| Compound | System | Functional | Remark | Result |
|---|---|---|---|---|
| unsupported (101) nanosheet comprising 6 cationic layers of t-Hf₀.₅Zr₀.₅O₂ (P42/nmc) | indexed on a 3.6 × 3.6 × 5.2 Å cell, Hf and Zr in alternate planes, with 2 H2O taken up on each face, doped with 2 La for Hf and 1 O vacancy per 45 Å² cell, dopants in the outermost cation layer at the face with the higher vacuum level before doping | r2SCAN on r2SCAN+rVV10 geometries | not checked against measurements; includes a lasting rearrangement of the host | E_sol (from h-La₂O₃, releasing m-HfO₂) -0.625 eV per La |
| isolated slab with 6 metal-atom layers built from bulk ferroelectric Pca21 ZrO₂ in the (100) orientation | polar axis c, 1×2 cell, bare, doped with 1 La for Zr and 1 F for O per 51 Å² cell, dopants in the outermost cation layer | LDA on r2SCAN+rVV10 geometries | not checked against measurements; the doped film is only metastable | lanthanum dissolution energy (hexagonal La₂O₃ + HF in, monoclinic ZrO₂ + H₂O out) -2.524 eV per La; vacuum-level offset of the doped film minus that of the undoped film (dopant-side face relative to the opposite face) -0.75 eV |
| a free-standing (111) film of 6 cation layers cut from polar orthorhombic (Pca21) HfO2 | polar axis c, with 1 × (OH⁻ added on the positive face and H⁺ added on the negative face), doped with 1 La for Hf and 1 interstitial H per 45 Å² cell, dopants in the middle layers | r2SCAN on r2SCAN+rVV10 geometries | not checked against measurements | dopant solution energy (H₂O and hexagonal La₂O₃ consumed, monoclinic HfO₂ formed) 0.632 eV per La |